At the r2SCAN+rVV10 level, a C atom (bonded to 3 H and C; 1.6 Å above the adsorbate-free surface's top heavy atom; one of 2 alike) of intact adsorbed GaEt3 on α-cristobalite SiO2(101) slab with single (Q3) silanols at a coverage of 4.9 nm⁻² (surface coverage 0.61 nm⁻²) shows a shortest C–H bond length of 1.09 Å, a largest bond length d(C–H) of 1.10 Å and a carbon–carbon bond length of 1.53 Å.

According to transition-state theory with Eckart tunneling on PBE0-D3(BJ)//ωB97X-D3(BJ), the protonolysis reaction ScCl3(g) + HCOOH(g) → Sc(HCOO)Cl2(g) + HCl(g) (remark: the same calculation in ωB97M-V missed its lab check on rates; in ωB97M-V at 300 °C it's limited by collisions, so only an upper bound; overstated, as the saddle lies below the reactants) has a log₁₀ of the rate coefficient in cm³ molecule⁻¹ s⁻¹ at 100 °C in the high-pressure limit of -9.4, a log₁₀ of the rate coefficient in cm³ molecule⁻¹ s⁻¹ at 200 °C in the high-pressure limit of -9.4, a log₁₀ of the rate coefficient in cm³ molecule⁻¹ s⁻¹ at 300 °C in the high-pressure limit of -9.4 and a log₁₀ of the rate coefficient in cm³ molecule⁻¹ s⁻¹ at 400 °C in the high-pressure limit of -9.5.

At the LAK + Landauer transport level, the bcc Mo(110) / 7.2 F atoms per nm² / hcp Ru(0001) junction (sequence from the lowest layer up, 14:15 near-coincidence of surface cells, strains within 1.4%, 11° rotation between one crystal's close-packed rows and the next's) (remark: the same calculation in r2SCAN missed its lab check on sharp joins of pure metals; an idealized interface) shows an area-normalized resistance of 1.19 fΩ m², a mean electron reflectivity seen from the lower Mo of 54.5 %, a mean reflection coefficient for electrons arriving from the top Ru layer of 69.1 % and a Landauer conductance per unit cross-sectional area of 0.5180 ×10¹⁵ S/m².

At the HSE06 (relaxed in HSE06) level, the O-site Cl dopant in amorphous InGaZnO (In/Ga/Zn = 5/1/6) (O site originally coordinated by Ga (1.84 Å) and two In (2.06 and 2.16 Å)) (remark: a learned potential made the glass; not checked against measurements; one site in one model) shows a reaction energy Er for occupying the vacant O site from ½Cl2 (charge state going from 0 to +1, electron chemical potential at the CBM, negative if downhill) of -0.70 eV and a reaction energy Er for occupying the vacant O site from ½Cl2 (charge state going from +2 to +1, electron chemical potential at the CBM, negative if downhill) of -1.49 eV.

At the rev-vdW-DF2 level, SiH4 adsorbed on Rh(111) already carrying 6.0 Cl adatoms per square nanometre (cell cross-section 1.01 nm^2) (remark: this method missed its lab check on clean surfaces; a pose with a barely broken bond is lower; an adsorbed state may be short-lived; it may split as it lands) shows a ΔE_ads (negative for stable adsorption) of -1.40 eV.

At the r2SCAN+rVV10 level, the reaction B2H6(g) → BH3* + BH3(g) (dissociative adsorption) at two neighbouring atoms of a step's edge (bare Si and bare Si) on otherwise H-saturated Si(001)(2×1) containing SB steps without rebonding (periodic surface cell, 4.73 nm²) (remark: not checked against measurements) shows an adsorption energy before reaction (negative if bound) of -0.22 eV and a reaction energy after desorption of the gaseous product, relative to the separated reactants of 1.07 eV.

According to r2SCAN+rVV10, HNMe2 adsorbed on fluorinated β-Ga2O3(010), with 2.9 terminal F and 8.7 bridging F per nm² (adsorbed as the whole molecule, 0.73 per square nanometre) (remark: the surface is metastable, as it has a lower form) has an adsorbate charge state from Bader charge analysis (net charge, electron gain negative) of 0.25 e and a ΔE_vac on adsorption of -0.91 eV.

According to RPBE on rescaled rev-vdW-DF2 geometries, substitutional Mg on one Si site 2.5 Å below the Si-terminated (112) surface of tetragonal MoSi2 (remark: the same calculation in rev-vdW-DF2 missed its lab check on pure metals) has a substitution energy of Mg for Si relative to bulk Mg and bulk Si of 1.46 eV and an E_seg (vs. equivalent site 4.4 Å deep, negative when this site is preferred) of -0.01 eV.

According to HSE06 (relaxed in HSE06), oxygen interstitial defect in a-In-Ga-O, In/Ga = 3/1 (site forming a peroxide in charge state 0, one O bonded to Ga (2.07 Å) and two In (2.25 and 2.61 Å), the other to two In (2.05 and 2.19 Å)) (remark: a learned potential made the glass; not checked against measurements, and a related check on crystals missed; one site in one model) has an acceptor level (0/-) below Ec of 0.36 eV, a double acceptor level (-/2-) below Ec of 0.69 eV, a transition level (0/2-) above Ev of 1.81 eV, an acceptor level (0/-) above Ev of 1.98 eV and a double acceptor level (-/2-) above Ev of 1.64 eV.

According to ωB97M-V//ωB97X-D3(BJ), the gas-phase dissociative ionization e⁻ + PMe2(iPr) → PMe(iPr) + CH3⁺ + 2 e⁻ (remark: not checked against measurements) has a thermochemical threshold at 0 K of 12.92 eV.

At the rev-vdW-DF2 level, the reaction Ir(MeCp)(cod)(g) + 14 (CH3)2NNH2(g) → Ir(s) + 14 CH3NCH2(g) + 14 HCN(g) + 47/2 H2(g) (cod: 1,5-cyclooctadiene) (remark: this method missed its lab check, putting depositions too far uphill) shows a ΔE_rxn (electronic) of 26.17 eV, a Gibbs free energy change at 200 °C for gaseous reactants and products each at 1 bar of -6.31 eV, a Gibbs free energy change at 300 °C for gaseous reactants and products each at 1 bar of -11.64 eV and a Gibbs free energy change at 400 °C for gaseous reactants and products each at 1 bar of -17.06 eV.

At the RPBE ΔSCF on r2SCAN+rVV10 geometries level, a surface Ru atom (bonded to 9 Ru, and to N of the adsorbate; 1.1 Å below the adsorbate-free surface's top heavy atom) beside reacted SiH2(NMe2)2 (split into C4H12N2Si (on O and Ru) and 2 × H (on Ru)) on (2×2)-O/Ru(0001) (0.25 ML, hcp hollow) (surface coverage 0.99 nm⁻²) (remark: its lab check passed, but had no case like this; other products may be lower) shows a Ru 3d5/2 binding energy (referenced to the Fermi level, calibrated to one measured line) of 279.94 eV and a Ru 3d5/2 BE shift from the substrate signal of -0.06 eV.

At the r2SCAN+rVV10 level, the reaction N-H* + HfCl4 → N-HfCl3* + HCl on F/NH-terminated amorphous Si3N4 (4.3 F nm⁻², 4.3 NH nm⁻²) (simulation cell cross-section 1.16 nm²) (remark: its edge-sharing tetrahedra may be unusually reactive; one patch of a glass that a learned potential made; the slab has a lower form) shows a length of the Hf-N bond created by the reaction, measured in the product of 1.97 Å.

At the r2SCAN+rVV10 level, the reaction O-H* + MoOF4 → O-MoOF3* + HF at a full inhibitor layer of aniline (bound by aniline + OH* → C6H6N* + H2O; 4.5 per nm²), less one molecule per cell, on non-crystalline Al2O3 with 7.2 surface OH groups per square nanometer (simulation cell cross-section 1.11 nm²) (remark: not checked against measurements; one patch of a glass that a learned potential made; other bonds change too; the slab has a lower form) shows an overall energy change of reaction from isolated reactants to isolated products of -0.40 eV.

At the PBE0-D3(BJ) on r2SCAN+rVV10 geometries level, one Cl2 molecule in phosphosilicate glass with one P to eight Si (modelled as Si32P4O74) (at one cell's lowest site, centred 2.89 Å from the nearest atom of the undisturbed glass, closest contact Cl to O 3.06 Å) (remark: not checked against measurements; the glass is a bond-switching model) shows an energy of solution from the gas phase (negative if energetically favourable) of -0.37 eV.

At the PBE0-D3(BJ) on r2SCAN+rVV10 geometries level, the reaction B-C + H2 → B-H + H-C of one molecule with one B-C bond in SiBCN glass (H atomic fraction 8%, model stoichiometry Si28B24N54C8H10) (single representative site, B-C length 1.57 Å, attacked B coordination 2 N + 1 C, leaving C coordination 2 B + 2 Si, angles at C of 108, 113 and 114 deg to the bond) (remark: the glass is a bond-switching model; this glass's gap and easiest reactions may be those of defects) shows a theoretical Eg(Γ) before the molecule arrives of 3.82 eV, a theoretical supercell band gap at Γ with the unreacted molecule nearby of 3.85 eV, a theoretical zone-center band gap of the transition-state supercell of 4.44 eV and a theoretical cell bandgap at the Γ point after the reaction of 4.30 eV.

According to LAK on r2SCAN geometries, a Ga atom (bonded to 4 O; 3.45 Å from the defect) at interstitial H (charge -1; as a hydroxyl; nearest metals Ga at 2.7 Å, In at 2.7 Å, In at 2.8 Å, In at 2.9 Å and In at 3.1 Å) in a-In–Ga–Zn–O with cation ratio In:Ga:Zn = 2:2:1 (remark: such values missed their lab check; a learned potential made the glass; metals trap two of the electrons, and in HSE06 such forms are almost never as stable as charge +1; the sign means little, as η is near 1) has a ⁷¹Ga quadrupole coupling constant (C_Q) of 16.4 MHz.

At the a collision-limit estimate on ωB97M(2)//PBE0-D3(BJ) with Lindemann falloff level, the gas-phase reaction AlHF2 → AlHF + F (remark: not checked against measurements) shows a log10 of the upper limit to the rate constant in s⁻¹ at 300 °C in 100 Pa of N2 of -45.7.

At the LDA + Kubo-Greenwood on PBEsol geometries level, random substitution of titanium by aluminum in cubic titanium(III) nitride (Fm-3m, #225) (12.0 defects per 100 lattice sites, i.e. 24% of the Ti sublattice, static lattice, directionally averaged) (remark: not checked against measurements) shows a residual electrical resistivity of 65.1 uOhm cm and a residual resistivity per unit defect concentration of 5.4 μΩ cm per % of sites.

According to PBE0-D3(BJ)//ωB97X-D3(BJ), gaseous NiO2⁻ (quartet, anion of: nickel dioxide) (remark: the doublet is spin-contaminated, so the true gap may differ much; a ground state's spin is unsure) has an electronic spin-state splitting E_doublet − E_quartet of 0.13 eV.

At the ωB97X-D3(BJ) level, the gas-phase reaction Hf(MeCp)2(CH3)2 + cyclo[NHSiH2NHSiH2] → Hf(cyclo[NSiH2NHSiH2])(MeCp)2(CH3) + CH4 (second reactant: a molecular model of a silazane ring of two Si; surface modeled: silicon nitride) (remark: a structure keeps a stray imaginary mode) shows an entropy of activation at 298 K and 1 bar (singlet pathway, from separated reactants) of -205.7 J/(mol K) and a zero-point vibrational energy contribution to the enthalpy of activation from separated reactants along the singlet path of 2.2 kJ/mol.

At the RPBE//rev-vdW-DF2 level, AlH(CH3)2Cl(a) → AlH(CH3)2(a) + Cl(a) on CoAl(110)-Al/Co (remark: no saddle, as the path falls straight to the products; further bonds break past the saddle; the top lies below the separated reactants or products) shows a proposed-path barrier height above the adsorbed initial state of -0.03 eV.

According to r2SCAN+rVV10, the polar o-phase of ZrO2 (Pca2₁) (biaxially strained (-1%) (111) film, monodomain state, direction 1 the long axis and direction 3 the polar axis, with P measured from fluorite) (remark: not checked against measurements) has a stiffness coefficient C44 of 90 GPa, a stiffness coefficient C55 of 96 GPa and a stiffness coefficient C66 of 133 GPa.

At the B2GP-PLYP-D3(BJ)//ωB97X-D3(BJ) level, the gas-phase dissociation PMe2(OSiMe3) → PMe2 + OSiMe3 (remark: not checked against measurements) shows a bond dissociation energy D_0 of 4.32 eV.

According to binary-encounter-Bethe (BEB) theory on Hartree-Fock orbitals with an ωB97M-V threshold, gaseous BF2Cl (name: chlorodifluoroborane) (remark: not checked against measurements) has a total ionization cross section at an incident electron energy of 15 eV of 0.254 Å², a total ionization cross section at an incident electron energy of 20 eV of 1.13 Å², a total ionization cross section at an incident electron energy of 30 eV of 3.04 Å², a total ionization cross section at an incident electron energy of 50 eV of 5.03 Å², a total ionization cross section at an incident electron energy of 70 eV of 5.74 Å² and a total ionization cross section at an incident electron energy of 100 eV of 5.94 Å².

According to DFT-LDA, Y,Ta-codoped polar orthorhombic ZrO2 (Pca2₁) with 12.5% Y and 12.5% Ta on the cation sites (σ = 0, Zr24Y4Ta4O64 SQS (one configuration), homogeneous P reversal through Pbcm, O anions traversing the metal planes) (remark: the same calculation in r2SCAN+rVV10 missed its lab check; real films switch at far lower fields) has an intrinsic coercive field from the maximum slope of the switching path, forward of 15.0 MV/cm and a backward-switching intrinsic Ec, from the steepest gradient of the energy–polarization path of 16.4 MV/cm.

At the ωB97M-V/SMD//B3LYP-D4 with 12 explicit outer waters plus a DLPNO-CCSD(T) correction found without them level, the aqueous equilibrium C6H5NO2 ⇌ C6H4NO2⁻ + H⁺ (ligand, in any protonation state: picolinate) (remark: the method's mean absolute error on like measurements is 1.0 log units) shows a −log₁₀ Ka (T = 25 °C) of 5.2.

At the PBEsol ΔSCF on r2SCAN+rVV10 geometries level, an N atom (bonded to C) of gaseous hydrogen cyanide (HCN) (gas phase, single molecule) shows a N 1s ionization potential (IP, relative to vacuum, aligned to one experimental line) of 406.78 eV and a N 1s core-level shift with respect to N bound to 3 H atoms in gaseous NH3 of 1.26 eV.

At the GGA-PBEsol level, Hf0.5Zr0.5O2 (polar orthorhombic Pca2₁) doped with Sc on 12.5% of the cation sublattice and charge-balanced by vacancies on 3.12% of O sites (Hf14Zr14Sc4O62 SQS (one configuration), (111) film, in-plane strain -2% biaxial, single domain, long axis labelled 1, polarization axis labelled 3 with its sense taken from the fluorite parent) (remark: not checked against measurements; the polar phase is strongly distorted; functionals disagree widely) shows a piezoelectric charge constant d33,f of a clamped film, perpendicular to the film plane of -2.62 pm/V.

According to r2SCAN+rVV10, K/1T-PtSe2 monolayer with one upper-face Se monovacancy (one K atom, no substrate) (at its adsorption site for approach from above, sheet supercell of 47 atoms) has an energy of the highest occupied state referenced to the atom-side vacuum level of -4.41 eV and an ε_LUMO relative to E_vac on the atom's side of -4.06 eV.

According to r2SCAN+rVV10, wurtzite GaN with 8.33% Li and 16.7% Hf on the cation sublattice (no applied stress, one SQS realization with cell contents Ga36Hf8Li4N48) (remark: not checked against measurements) has a piezoelectrically stiffened longitudinal sound velocity along the c axis of 6.45 km s⁻¹.

According to r2SCAN-D4/SMD//B3LYP-D4 with no outer waters, the aqueous conversion of [FeF4(H2O)2]⁻ (octahedral, sextet) to [FeF4(H2O)]⁻ (trigonal bipyramidal, sextet) (balanced by liquid water) (remark: not checked against measurements) has a ΔG° at 25 °C of 0.8 kJ/mol.